AsH2⁻ + SiH3⁺ ion-pair channel of gas-phase AsH2(SiH3) under electron impact; ωB97M-V//ωB97X-D3(BJ) (remark: not checked against measurements); thermodynamic threshold (T = 0 K) 9.55 eV
the gas-phase dissociative ionization e⁻ + MoH2Cl4 → MoHCl4 + H⁺ + 2 e⁻; r²SCAN-D4//ωB97X-D3(BJ) (remark: not checked against measurements; the neutral has a lower form); thermodynamic threshold (T = 0 K) 15.14 eV
gas-phase dissociative electron attachment e⁻ + SeH(SMe) → SeH⁻ + SMe; r²SCAN-D4//ωB97X-D3(BJ) (remark: not checked against measurements); thermodynamic threshold (T = 0 K) 0.19 eV
gas-phase dissociative electron attachment e⁻ + InMe2(CH2tBu) → InMe(CH2tBu)⁻ + CH3; PBE0-D3(BJ)//ωB97X-D3(BJ) (remark: not checked against measurements); thermodynamic threshold (T = 0 K) 1.35 eV
the gas-phase dissociative electron attachment e⁻ + InCl2(NH2) → InCl(NH2)⁻ + Cl; r²SCAN-D4//ωB97X-D3(BJ) (remark: not checked against measurements); thermodynamic threshold (T = 0 K) 1.31 eV
gas-phase ion-pair formation e⁻ + PMe2(NHtBu) → PMe2⁻ + NHtBu⁺ (rearranged) + e⁻; PBE0-D3(BJ)//ωB97X-D3(BJ) (remark: not checked against measurements); thermodynamic threshold (T = 0 K) 7.56 eV
dissociative electron capture by gaseous WOBr4 to give WBr4 + O⁻; B2GP-PLYP-D3(BJ)//ωB97X-D3(BJ) (remark: not checked against measurements); thermodynamic threshold (T = 0 K) 4.84 eV
gas-phase ion-pair formation e⁻ + Cu(OH)(Me-amd) → Cu(OH)⁻ + Me-amd⁺ (rearranged) + e⁻, Me-amd: N,N'-dimethylacetamidinato; ωB97M-V//ωB97X-D3(BJ) (remark: not checked against measurements); thermodynamic threshold (T = 0 K) 9.94 eV
the gas-phase dissociative ionization e⁻ + CH2(SiCl3)2 → SiCl3CH2SiCl2 + Cl⁺ + 2 e⁻, parent molecule: bis(trichlorosilyl)methane; PBE0-D3(BJ)//ωB97X-D3(BJ) (remark: not checked against measurements); thermodynamic threshold (T = 0 K) 17.63 eV
gas-phase electron-impact dissociative ionization e + MoBr(CO)2 → MoBr(CO)⁺ + CO + 2e; PBE0-D3(BJ)//ωB97X-D3(BJ) (remark: not checked against measurements; a ground state's spin is unsure); thermodynamic threshold (T = 0 K) 9.45 eV
the gas-phase dissociative ionization e⁻ + BH2Me → BH2 + CH3⁺ + 2 e⁻; CCSD(T)//ωB97X-D3(BJ) (remark: not checked against measurements); thermodynamic threshold (T = 0 K) 14.27 eV
CBrI2⁺ + Br + 2e⁻ channel in electron ionization of gaseous CBr2I2; r²SCAN-D4//ωB97X-D3(BJ); thermodynamic threshold (T = 0 K) 9.56 eV
dissociative electron capture by gaseous IrOF to give IrF + O⁻; r²SCAN-D4//ωB97X-D3(BJ) (remark: not checked against measurements; includes a large, rough spin-orbit shift); thermodynamic threshold (T = 0 K) 4.56 eV
gas-phase DEA pathway from Rh(O2CH)3 to the fragment anion O2CH⁻ and its neutral counterpart Rh(O2CH)2; r²SCAN-D4//ωB97X-D3(BJ) (remark: not checked against measurements); thermodynamic threshold (T = 0 K) -0.12 eV
the gas-phase dissociative ionization e⁻ + HNO3 → NO3 + H⁺ + 2 e⁻, parent molecule: nitric acid; CCSD(T)//ωB97X-D3(BJ); thermodynamic threshold (T = 0 K) 18.01 eV
PCl3⁻ formation by electron attachment to gas-phase POCl3 with loss of a neutral oxygen atom; r²SCAN-D4//ωB97X-D3(BJ) (remark: not checked against measurements); thermodynamic threshold (T = 0 K) 3.87 eV